Task: estimate the HSE06 result for a (110) film of Ti4RhAg (about 8 Å thick) (remark: doubtful: the cells may be in different spin or electronic states, so their differences needn't come from the stated change).
Answer: density of states within about 0.2 eV of the Fermi level 0.651 states/eV per atom